Relaxed structures from a DFT study of interstitial O near the interface of amorphous ZrO2 on amorphous Al2O3

They can include metastable forms and reference structures, such as a clean host or a free molecule. Learned potentials proposed many of the starting structures, and made any amorphous part.

A periodic cell (Al52O159Zr40, charge +2), relaxed in r2SCAN:
251
Lattice="11 0 0 0 11 0 0 0 23.5601" pbc="T T T"
O 0.68 4.511 0.146
Al 3.26 7.137 0.086
Zr 10.994 6.555 0.176
Zr 4.594 2.277 0.428
Zr 1.076 9.464 0.372
O 9.582 3.098 0.535
O 3.71 5.411 0.543
O 2.286 0.145 0.571
O 7.033 7.217 0.559
Zr 8.096 1.795 0.826
O 10.045 8.284 1.044
Zr 7.991 8.899 1.045
Zr 4.445 9.993 1.039
O 1.618 7.549 1.298
O 4.342 7.779 1.418
O 8.557 10.928 1.419
O 7.424 4.956 1.601
O 0.829 1.934 1.664
O 6.274 9.808 1.764
Zr 5.345 5.803 1.868
O 4.305 1.082 1.989
O 4.983 3.675 2.007
O 10.189 5.855 2.114
Zr 10.986 3.788 2.157
O 0.734 9.811 2.387
O 6.944 1.607 2.605
O 3.313 9.863 2.724
Zr 2.067 0.588 2.76
O 1.625 4.314 3.028
Zr 10.62 8.059 3.036
O 8.469 8.925 3.109
Zr 2.947 7.926 3.258
Zr 8.286 5.331 3.395
O 3.922 6.15 3.367
O 6.627 6.682 3.389
Zr 7.405 10.76 3.429
Zr 5.172 2.374 3.579
O 9.488 3.588 3.583
O 1.22 7.053 3.936
O 3.321 1.534 4.143
O 9.042 0.715 4.22
O 6.941 3.906 4.218
O 0.96 0.752 4.45
O 9.385 6.957 4.391
O 6.041 9.575 4.479
Zr 2.658 4.972 4.566
O 4.394 3.896 4.687
Zr 7.45 7.931 4.874
O 10.908 8.963 4.945
Zr 8.355 2.494 5.02
O 6.451 1.454 5.181
O 3.417 8.381 5.192
Zr 10.409 10.818 5.507
O 1.788 3.372 5.603
O 7.535 5.964 5.695
O 8.486 9.623 5.656
Zr 2.336 1.402 5.959
Zr 5.825 4.753 5.951
Zr 10.922 7.124 6.006
O 1.599 5.884 6.133
Zr 4.773 9.447 6.158
O 10.07 1.98 6.276
O 10.184 5.159 6.274
O 4.137 0.418 6.406
O 4.167 5.914 6.404
O 7.707 3.441 6.72
O 6.493 8.307 6.671
O 1.303 10.838 6.738
O 4.872 3.277 7.183
Zr 0.726 4.092 7.166
Zr 5.813 1.448 7.368
O 1.099 8.073 7.421
Zr 8.493 5.232 7.524
O 7.82 0.788 7.588
Zr 2.883 6.891 7.606
Zr 7.834 9.671 7.575
O 9.946 10.447 7.584
O 9.375 7.308 7.658
O 1.634 2.304 7.905
O 6.43 5.344 7.946
O 3.781 8.721 8
O 5.859 10.369 7.973
Zr 9.57 1.6 8.231
O 10.031 3.714 8.427
Zr 0.782 9.863 8.409
O 1.5 5.456 8.508
Zr 5.125 4.271 8.997
O 4.18 1.086 9.096
O 6.28 2.48 9.147
O 4.027 6.064 9.354
O 0.036 0.746 9.518
O 8.405 9.244 9.51
Zr 4.358 10.059 9.524
O 8.616 5.55 9.569
O 3.241 3.639 9.748
O 2.244 10.492 9.729
Zr 2.207 1.776 9.812
Zr 9.525 7.41 9.84
O 0.074 8.739 10.043
O 8.948 2.149 10.116
O 2.255 7.417 10.331
O 5.791 8.439 10.29
Zr 2.083 5.266 10.423
O 0.86 3.594 10.625
Zr 9.619 4.014 10.587
O 5.837 10.893 10.839
Zr 5.469 1.835 10.867
O 5.61 4.05 11.037
O 10.746 5.985 11.023
Zr 4.275 7.303 11.008
Zr 7.339 9.562 11.214
Zr 10.195 0.824 11.444
O 3.612 9.185 11.429
O 3.609 1.657 11.479
O 8.529 7.729 11.57
Zr 1.522 8.992 11.573
O 1.252 1.365 11.809
O 8.231 0.359 11.943
O 8.315 4.413 12.2
O 3.164 5.88 12.168
O 10.18 2.707 12.27
O 10.913 10.077 12.335
Al 0.895 3.125 12.384
Al 6.619 4.131 12.415
O 6.482 6.407 12.383
O 6.422 2.292 12.836
Al 10.842 6.22 12.793
Al 2.722 1.184 12.944
O 5.396 7.045 12.89
O 1.098 7.468 13.006
O 0.75 4.758 13.196
Al 7.883 7.345 13.231
O 7.315 9.07 13.203
Al 8.174 1.361 13.485
O 2.114 10.446 13.451
O 2.218 2.849 13.574
O 9.281 6.256 13.712
Al 2.625 6.633 13.723
O 4.26 0.64 13.787
O 9.839 0.746 13.897
O 6.666 4.579 14.128
Al 0.325 10.661 14.088
Al 8.506 4.584 14.209
O 3.463 8.143 14.162
Al 5.614 1.574 14.315
Al 3.637 9.98 14.426
O 8.665 2.828 14.456
O 7.017 0.525 14.611
O 4.482 5.801 14.61
Al 1.574 4.049 14.841
Al 6.951 9.753 14.783
O 6.957 7.246 14.911
Al 5.015 7.545 15.001
O 0.881 1.165 15.126
Al 10.255 2.112 15.119
O 5.281 9.398 15.146
O 2.086 5.783 15.224
Al 5.461 4.551 15.398
O 10.822 9.634 15.427
O 10.864 3.833 15.479
O 5.257 2.748 15.618
O 8.227 9.242 15.89
O 8.492 5.155 15.996
O 3.196 10.817 15.974
Al 2.223 1.327 16.24
O 2.431 3.17 16.177
Al 8.231 7.399 16.169
O 9.988 7.098 16.422
O 9.677 1.247 16.544
Al 10.271 5.196 16.616
Al 9.348 10.449 16.599
O 4.359 7.255 16.688
Al 0.08 8.465 16.717
Al 2.357 6.275 16.967
O 5.88 4.877 17.1
O 1.664 7.923 17.35
Al 5.553 2.372 17.414
Al 4.228 10.414 17.374
Al 7.673 4.675 17.533
O 0.774 5.518 17.493
O 7.282 2.859 17.568
O 5.39 0.688 17.713
O 7.339 7.146 17.678
O 8.035 0.018 17.832
Al 8.557 1.683 17.797
O 10.369 9.7 17.848
O 2.544 1.522 17.95
Al 5.581 7.585 17.924
Al 2.574 3.378 17.966
O 3.223 5.17 18.064
O 5.446 9.306 18.082
O 9.626 4.419 18.153
O 2.858 10.097 18.462
O 4.418 3.153 18.607
Al 4.916 4.966 18.675
Al 6.742 10.345 18.802
Al 2.069 8.644 18.928
O 1.175 3.549 19.095
Al 0.181 5.051 19.19
O 7.618 5.131 19.269
O 5.289 6.6 19.33
O 9.148 2.087 19.372
Al 2.592 0.537 19.523
Al 7.945 7.015 19.464
Al 10.65 10.393 19.46
O 7.514 8.91 19.628
O 0.779 0.69 19.741
O 9.668 6.941 19.68
Al 8.819 3.867 19.821
O 0.648 9.013 19.901
O 1.095 6.282 20.14
O 3.035 7.93 20.174
O 6.644 0.455 20.285
Al 0.894 2.368 20.403
O 2.665 2.044 20.504
O 5.302 4.461 20.466
Al 3.922 3.234 20.616
Al 10.953 7.569 20.63
O 9.39 10.782 20.593
Al 8.219 1.285 20.731
O 10.302 4.23 20.741
O 3.691 10.67 20.779
Al 2.655 6.33 21.017
O 7.816 3.068 21.076
Al 5.681 6.115 21.195
O 7.207 7.02 21.166
O 2.926 4.55 21.344
Al 7.181 8.769 21.352
Al 3.914 8.897 21.406
Al 5.231 0.314 21.464
O 5.019 2.251 21.612
O 5.598 9.402 21.72
Al 6.347 3.481 21.86
O 4.282 6.968 21.95
O 0.379 2.402 22.121
O 0.025 8.073 22.329
Al 9.463 10.63 22.347
O 8.402 1.017 22.503
Al 10.304 3.851 22.574
O 6.35 5.095 22.595
O 8.33 9.293 22.588
O 1.904 6.363 22.666
O 9.368 5.496 22.933
O 3.056 8.928 23.049
Al 2.442 4.555 23.124
O 0.008 10.957 23.083
O 5.068 0.379 23.241
O 2.711 2.781 23.43
Al 1.227 1.527 23.491
O 6.547 2.724 23.515
Al 7.713 5.694 23.54

A periodic cell (Al52O159Zr40, charge +2), relaxed in r2SCAN:
251
Lattice="11 0 0 0 11 0 0 0 23.5601" pbc="T T T"
O 0.7 4.495 0.139
Al 3.269 7.126 0.092
Zr 0.016 6.542 0.167
Zr 4.61 2.234 0.419
Zr 1.101 9.449 0.376
O 9.599 3.08 0.52
O 3.724 5.399 0.548
O 7.064 7.223 0.522
O 2.304 0.131 0.58
Zr 8.118 1.775 0.827
O 10.084 8.272 1.052
Zr 8.023 8.888 1.067
Zr 4.464 9.972 1.053
O 1.661 7.54 1.27
O 4.366 7.766 1.421
O 8.585 10.918 1.433
O 7.436 4.954 1.589
O 0.843 1.923 1.661
O 6.301 9.805 1.763
Zr 5.35 5.776 1.868
O 4.337 1.055 1.991
O 4.995 3.652 1.996
O 10.207 5.845 2.114
Zr 0 3.782 2.157
O 0.756 9.796 2.393
O 6.96 1.602 2.604
O 3.332 9.856 2.74
Zr 2.067 0.574 2.763
O 1.627 4.307 3.046
Zr 10.641 8.042 3.056
O 8.487 8.921 3.121
Zr 2.975 7.914 3.261
Zr 8.298 5.326 3.382
O 3.942 6.129 3.37
O 6.651 6.681 3.376
Zr 7.423 10.762 3.444
Zr 5.179 2.368 3.58
O 9.492 3.581 3.577
O 1.252 7.049 3.896
O 3.301 1.564 4.124
O 9.052 0.725 4.23
O 6.946 3.92 4.223
O 9.384 6.944 4.399
O 0.961 0.752 4.461
O 6.043 9.56 4.468
Zr 2.655 4.984 4.587
O 4.399 3.889 4.689
Zr 7.447 7.923 4.876
Zr 8.353 2.506 5.035
O 10.899 8.955 4.964
O 6.463 1.45 5.173
O 3.417 8.341 5.21
Zr 10.406 10.824 5.523
O 1.789 3.392 5.627
O 7.504 5.982 5.735
O 8.476 9.633 5.655
Zr 2.328 1.42 5.963
Zr 5.819 4.744 5.972
O 1.553 5.905 6.132
Zr 10.856 7.137 6.073
Zr 4.773 9.44 6.151
O 4.141 0.418 6.298
O 10.047 1.994 6.295
O 10.135 5.155 6.285
O 4.138 5.897 6.396
O 7.67 3.452 6.731
O 6.489 8.31 6.672
O 1.299 10.866 6.756
O 4.841 3.274 7.192
Zr 0.683 4.113 7.171
Zr 5.779 1.449 7.387
O 1.088 8.1 7.433
O 7.797 0.806 7.638
Zr 8.461 5.253 7.574
Zr 2.867 6.912 7.586
Zr 7.811 9.692 7.58
O 9.929 10.457 7.588
O 9.385 7.306 7.667
O 1.547 2.332 7.916
O 5.823 10.379 7.915
O 6.399 5.318 7.993
O 3.76 8.741 8.006
Zr 9.55 1.624 8.262
O 9.974 3.749 8.445
Zr 0.766 9.886 8.427
O 1.469 5.484 8.508
O 4.01 1.066 8.834
Zr 5.073 4.231 9.027
O 6.181 2.437 9.204
O 3.989 6.075 9.345
O 10.992 0.751 9.537
O 8.363 9.222 9.498
Zr 4.329 10.123 9.514
O 8.598 5.614 9.626
Zr 2.223 1.794 9.776
O 3.191 3.665 9.804
O 2.211 10.504 9.766
Zr 9.52 7.46 9.924
O 8.914 2.176 10.149
O 0.088 8.756 10.051
O 5.767 8.505 10.239
Zr 2.023 5.317 10.428
O 2.218 7.443 10.352
O 0.801 3.658 10.627
Zr 9.601 4.043 10.635
O 5.893 10.98 10.643
O 5.66 4.079 11.048
Zr 4.29 7.343 10.961
Zr 5.684 1.91 11.107
O 10.74 6.037 11.075
Zr 7.297 9.604 11.213
O 3.756 1.583 11.419
O 3.622 9.222 11.424
Zr 10.178 0.858 11.476
Zr 1.538 9.031 11.602
O 8.746 8.002 11.71
O 1.323 1.425 11.755
O 8.214 0.352 11.958
O 6.783 6.596 12.031
O 8.313 4.404 12.209
O 3.108 5.965 12.182
O 10.206 2.712 12.303
Al 6.588 4.801 12.302
O 10.941 10.135 12.329
Al 0.914 3.152 12.374
O 5.405 6.454 12.529
Al 2.781 1.213 12.89
Al 10.837 6.274 12.853
O 6.489 2.15 12.959
O 1.121 7.511 13.066
O 0.738 4.777 13.211
Al 7.868 7.47 13.229
O 7.044 9.11 13.2
O 2.12 10.478 13.417
Al 8.129 1.358 13.545
O 2.263 2.882 13.543
O 9.229 6.303 13.726
O 4.273 0.633 13.817
Al 2.677 6.66 13.793
O 9.815 0.742 13.902
O 6.654 4.652 14.068
O 3.556 8.195 14.15
Al 0.329 10.695 14.087
Al 8.45 4.555 14.166
Al 5.632 1.543 14.411
Al 3.595 10.015 14.432
O 8.66 2.828 14.506
O 7.037 0.488 14.739
O 4.386 5.848 14.681
Al 1.565 4.073 14.835
O 6.856 7.304 14.896
Al 6.887 9.727 14.86
O 0.87 1.208 15.091
Al 10.236 2.123 15.12
Al 4.968 7.552 15.13
Al 5.444 4.599 15.33
O 1.991 5.831 15.255
O 5.213 9.479 15.423
O 10.841 9.643 15.417
O 10.86 3.842 15.491
O 5.234 2.817 15.578
O 8.255 9.178 15.838
O 8.455 5.208 15.984
O 3.084 10.789 15.96
Al 8.224 7.314 16.134
Al 2.206 1.334 16.226
O 2.416 3.189 16.171
O 10.001 7.08 16.413
O 9.669 1.221 16.537
Al 10.258 5.188 16.61
Al 9.349 10.421 16.557
Al 0.079 8.457 16.702
O 4.361 7.323 16.801
Al 2.29 6.251 16.998
O 5.87 4.885 17.074
Al 4.361 10.302 17.184
Al 5.513 2.401 17.348
O 1.655 7.915 17.347
O 5.303 0.729 17.455
O 7.257 2.839 17.547
Al 7.655 4.638 17.506
O 0.733 5.505 17.543
O 7.369 7.148 17.693
Al 8.516 1.642 17.767
O 10.358 9.682 17.832
O 8.028 10.963 17.808
O 2.477 1.537 17.937
Al 2.542 3.38 17.965
Al 5.626 7.603 17.993
O 9.59 4.367 18.121
O 3.204 5.173 18.073
O 5.549 9.328 18.184
O 2.986 10.066 18.399
O 4.4 3.152 18.593
Al 4.908 4.966 18.647
Al 2.135 8.65 18.895
Al 6.901 10.216 18.898
O 1.157 3.552 19.126
Al 0.133 5.071 19.238
O 7.631 5.1 19.249
O 9.131 2.043 19.34
Al 2.653 0.509 19.447
O 5.313 6.574 19.358
Al 10.679 10.369 19.437
Al 8.021 6.95 19.468
O 0.832 0.637 19.732
O 9.758 6.812 19.659
O 7.678 8.826 19.7
Al 8.815 3.812 19.795
O 0.684 8.984 19.855
O 1.139 6.243 20.165
O 3.062 7.912 20.162
O 6.685 0.414 20.264
Al 0.94 2.312 20.39
O 5.345 4.424 20.447
O 2.709 2.01 20.466
Al 3.963 3.207 20.583
Al 0.014 7.545 20.614
O 9.432 10.771 20.587
Al 8.245 1.261 20.73
O 10.264 4.218 20.741
O 3.714 10.641 20.754
Al 2.698 6.305 21.014
O 7.827 3.031 21.07
Al 5.704 6.071 21.192
O 7.261 6.937 21.178
O 2.979 4.521 21.343
Al 5.262 0.277 21.438
Al 7.233 8.679 21.405
Al 3.949 8.863 21.397
O 5.046 2.208 21.587
O 5.645 9.361 21.663
Al 6.362 3.445 21.857
O 4.313 6.946 21.946
O 0.408 2.389 22.1
O 0.046 8.06 22.311
Al 9.495 10.608 22.34
O 8.422 0.986 22.502
Al 10.318 3.837 22.561
O 6.351 5.055 22.605
O 8.373 9.27 22.607
O 1.932 6.34 22.658
O 9.389 5.487 22.938
O 3.092 8.916 23.041
Al 2.466 4.535 23.116
O 0.034 10.946 23.083
O 5.067 0.329 23.216
O 2.732 2.759 23.425
Al 1.241 1.511 23.488
O 6.557 2.681 23.51
Al 7.724 5.687 23.522

A periodic cell (Al52O159Zr40, charge +1, net moment 1 μB), relaxed in r2SCAN:
251
Lattice="11 0 0 0 11 0 0 0 23.5601" pbc="T T T"
Al 3.26 7.13 0.089
O 0.682 4.505 0.152
Zr 10.995 6.551 0.183
Zr 4.602 2.273 0.436
Zr 1.08 9.458 0.379
O 9.582 3.093 0.536
O 3.713 5.404 0.544
O 2.288 0.14 0.571
O 7.03 7.21 0.567
Zr 8.1 1.78 0.826
O 10.046 8.281 1.046
Zr 7.986 8.9 1.046
Zr 4.45 9.988 1.04
O 1.625 7.542 1.294
O 4.345 7.773 1.418
O 8.567 10.918 1.407
O 7.42 4.953 1.606
O 0.829 1.933 1.662
O 6.277 9.812 1.764
Zr 5.344 5.804 1.878
O 4.307 1.075 1.992
O 4.986 3.671 2.013
O 10.19 5.853 2.117
Zr 10.983 3.788 2.166
O 0.735 9.804 2.391
O 6.936 1.596 2.591
O 3.311 9.861 2.719
Zr 2.071 0.592 2.759
O 1.615 4.316 3.046
Zr 10.607 8.058 3.045
O 8.464 8.92 3.107
Zr 2.94 7.926 3.263
Zr 8.277 5.327 3.405
O 3.915 6.147 3.37
O 6.619 6.682 3.392
Zr 7.405 10.758 3.457
Zr 5.176 2.372 3.588
O 9.481 3.593 3.584
O 1.211 7.059 3.938
O 3.302 1.569 4.125
O 9.062 0.734 4.173
O 6.93 3.904 4.222
O 0.963 0.761 4.447
O 9.373 6.954 4.393
O 6.02 9.55 4.459
Zr 2.657 4.975 4.585
O 4.392 3.894 4.703
Zr 7.441 7.932 4.873
Zr 8.341 2.488 5.019
O 10.878 8.966 4.953
O 6.474 1.424 5.156
O 3.404 8.383 5.186
Zr 10.399 10.838 5.493
O 1.786 3.387 5.623
O 8.437 9.69 5.618
O 7.522 5.96 5.696
Zr 2.337 1.413 5.96
Zr 5.816 4.75 5.977
Zr 10.92 7.133 6.02
O 1.608 5.899 6.15
Zr 4.765 9.454 6.149
O 4.147 0.425 6.335
O 10.033 1.958 6.266
O 10.194 5.161 6.275
O 4.169 5.923 6.419
O 7.701 3.443 6.722
O 6.496 8.309 6.665
O 1.304 10.852 6.733
O 4.863 3.276 7.208
Zr 0.738 4.122 7.199
Zr 5.771 1.443 7.435
O 1.099 8.085 7.427
Zr 8.49 5.235 7.519
O 7.79 0.807 7.646
Zr 2.891 6.905 7.634
O 9.373 7.316 7.619
Zr 7.819 9.696 7.561
O 9.931 10.455 7.558
O 1.598 2.314 7.904
O 5.837 10.363 7.94
O 6.423 5.325 7.966
O 3.764 8.743 7.993
Zr 9.561 1.611 8.237
O 10.022 3.727 8.419
Zr 0.767 9.882 8.404
O 1.504 5.489 8.534
O 4.083 1.058 8.952
Zr 5.107 4.264 9.039
O 6.225 2.474 9.228
O 4.032 6.071 9.395
O 0.007 0.743 9.513
O 8.409 9.256 9.478
Zr 4.345 10.09 9.528
O 8.609 5.57 9.555
Zr 2.241 1.793 9.79
O 3.221 3.653 9.763
Zr 9.538 7.427 9.826
O 2.211 10.478 9.762
O 0.086 8.745 10.021
O 8.935 2.175 10.112
O 5.788 8.476 10.245
O 2.28 7.44 10.377
Zr 2.091 5.305 10.464
O 0.848 3.632 10.608
Zr 9.607 4.036 10.589
O 5.88 10.936 10.733
O 10.741 5.998 11.003
Zr 5.606 1.877 11.058
O 5.566 4.089 11.097
Zr 4.319 7.353 11.065
Zr 7.343 9.572 11.183
Zr 10.187 0.854 11.449
O 3.638 9.242 11.443
O 3.693 1.614 11.453
O 8.591 7.765 11.543
Zr 1.54 9.046 11.543
O 1.291 1.404 11.773
O 8.232 0.374 11.924
O 8.27 4.46 12.176
O 3.155 5.897 12.229
O 10.182 2.736 12.263
O 6.431 6.507 12.313
O 10.928 10.114 12.31
Al 0.898 3.148 12.358
Al 6.551 4.63 12.377
Al 10.796 6.235 12.773
Al 2.751 1.205 12.919
O 6.47 2.182 12.918
O 5.311 7.257 12.925
O 1.021 7.51 12.986
O 0.741 4.784 13.168
Al 7.871 7.361 13.166
O 7.391 9.106 13.174
O 2.124 10.467 13.435
Al 8.148 1.363 13.499
O 2.226 2.872 13.549
O 9.246 6.247 13.696
Al 2.489 6.687 13.715
O 4.258 0.662 13.812
O 9.847 0.752 13.878
O 6.639 4.548 14.133
Al 0.332 10.669 14.072
Al 8.464 4.547 14.193
O 3.399 8.133 14.181
Al 5.647 1.525 14.38
Al 3.642 9.972 14.407
O 8.677 2.814 14.476
O 7.059 0.483 14.688
Al 1.571 4.059 14.819
Al 5.061 7.521 14.842
Al 6.986 9.706 14.772
O 4.501 5.752 14.871
O 6.994 7.261 14.857
O 5.292 9.375 15.036
O 0.894 1.164 15.113
Al 10.257 2.106 15.109
O 1.986 5.808 15.209
O 10.836 9.633 15.41
O 10.874 3.82 15.472
Al 5.529 4.475 15.473
O 5.295 2.685 15.702
O 8.244 9.205 15.908
O 8.48 5.148 15.994
O 3.222 10.808 15.973
Al 8.266 7.346 16.12
Al 2.239 1.325 16.221
O 2.431 3.171 16.166
O 10.023 7.071 16.385
O 9.697 1.232 16.546
Al 10.266 5.166 16.6
O 4.462 7.235 16.581
Al 9.346 10.435 16.597
Al 0.09 8.454 16.69
Al 2.26 6.215 16.95
O 5.916 4.842 17.165
O 1.675 7.897 17.337
Al 4.219 10.403 17.386
Al 5.577 2.342 17.491
O 0.738 5.481 17.52
O 7.301 2.842 17.639
Al 7.706 4.683 17.58
O 7.399 7.088 17.656
O 8.045 0.015 17.84
O 5.391 0.655 17.816
Al 8.595 1.676 17.812
O 10.381 9.68 17.836
O 2.553 1.505 17.938
Al 5.657 7.543 17.87
Al 2.566 3.364 17.959
O 3.221 5.171 18.029
O 5.457 9.264 17.988
O 9.602 4.389 18.145
O 2.854 10.071 18.462
O 4.397 3.145 18.63
Al 4.901 4.965 18.682
Al 6.717 10.342 18.773
Al 2.072 8.612 18.922
O 1.174 3.524 19.105
Al 0.172 5.019 19.201
O 7.63 5.13 19.321
O 5.303 6.605 19.299
O 9.192 2.06 19.395
Al 2.599 0.515 19.522
Al 7.951 6.998 19.473
Al 10.655 10.366 19.452
O 7.47 8.891 19.6
O 0.786 0.661 19.738
O 9.67 6.952 19.686
Al 8.813 3.844 19.832
O 0.658 8.992 19.896
O 1.092 6.259 20.144
O 3.036 7.908 20.174
O 6.654 0.42 20.298
Al 0.905 2.336 20.403
O 2.669 2.01 20.516
O 5.28 4.467 20.467
Al 3.911 3.218 20.617
Al 10.96 7.555 20.635
O 9.396 10.741 20.591
Al 8.227 1.255 20.728
O 10.287 4.232 20.75
O 3.706 10.643 20.767
Al 2.654 6.313 21.022
O 7.794 3.029 21.054
Al 5.693 6.112 21.187
O 7.21 7.027 21.175
O 2.912 4.531 21.349
Al 7.177 8.777 21.336
Al 3.919 8.879 21.405
Al 5.232 0.3 21.466
O 5.02 2.242 21.605
O 5.596 9.389 21.744
Al 6.345 3.469 21.854
O 4.287 6.952 21.945
O 0.383 2.397 22.119
O 0.029 8.067 22.332
Al 9.472 10.61 22.348
O 8.425 1.008 22.499
Al 10.309 3.846 22.579
O 6.366 5.084 22.581
O 8.326 9.285 22.584
O 1.906 6.354 22.668
O 9.37 5.492 22.941
O 3.058 8.918 23.047
Al 2.442 4.546 23.129
O 0.017 10.947 23.078
O 5.065 0.377 23.241
O 2.716 2.774 23.437
Al 1.231 1.521 23.491
O 6.552 2.714 23.509
Al 7.713 5.69 23.545
